Simulation summary

Zn3MnS4 [P3m1, #156] by DFT-HSE06 → computed VBM–CBM gap 3.44 eV
CsSmGeS4 [P2_12_12_1, #19] by DFT-HSE06 (remark: 4f levels left out) → computed VBM–CBM gap 3.52 eV